Computed values

dissociation of adsorbed CH2C(O)CHCC(C)CC into adsorbed CHC(O)CHCC(C)CC and H on Ru(10-11)
functional: harmonic transition-state theory on RPBE//rev-vdW-DF2
log10 k_fwd (s⁻¹) at 200 °C: 7.7
log10 k_fwd (s⁻¹) at 300 °C: 8.6
log10 k_fwd (s⁻¹) at 400 °C: 9.3
log₁₀(k_−1/s⁻¹), reverse step, per site with θ = 1 for each reacting adsorbate, T = 300 °C: 7.4

the reaction CH3C(O)2CHC(CH3)O* → acac* + O* on Ni(111), acac: acetylacetonate
functional: harmonic transition-state theory on r²SCAN+rVV10//rev-vdW-DF2
remark: the same calculation in rev-vdW-DF2 missed its lab check on barriers
log10 k_fwd (s⁻¹) at 200 °C: 11.7
log10 k_fwd (s⁻¹) at 300 °C: 11.9
log10 k_fwd (s⁻¹) at 400 °C: 12.1
log₁₀(k_−1/s⁻¹), reverse step, per site with θ = 1 for each reacting adsorbate, T = 300 °C: 4.6

reaction Al(N(CH3)2)(CH3)2* → Al(CH3)2* + N(CH3)2* on Mo(321)
functional: harmonic transition-state theory on rev-vdW-DF2
remark: this method missed its lab check on barriers
log10 k_fwd (s⁻¹) at 200 °C: 12.1
log10 k_fwd (s⁻¹) at 300 °C: 12.3
log10 k_fwd (s⁻¹) at 400 °C: 12.4
log₁₀(k_−1/s⁻¹), reverse step, per site with θ = 1 for each reacting adsorbate, T = 300 °C: 5.0
log10 of the reactive sticking coefficient at 300 °C: 0.0

cleavage of the bond between Al and one CH3CH(CH2)CH3 ligand in Al(CH3CH(CH2)CH3)2(Me-amd)* yielding Al(CH3CH(CH2)CH3)(Me-amd)* and CH3CH(CH2)CH3* on the Al/Co termination of CoAl(110), Me-amd: N,N'-dimethylacetamidinate
functional: harmonic transition-state theory on optB88-vdW//rev-vdW-DF2
remark: the same calculation in rev-vdW-DF2 missed its lab check on barriers; the program warned about an electronic state; the saddle has no imaginary mode on a rigid slab
log10 k_fwd (s⁻¹) at 200 °C: 6.8
log10 k_fwd (s⁻¹) at 300 °C: 7.8
log10 k_fwd (s⁻¹) at 400 °C: 8.4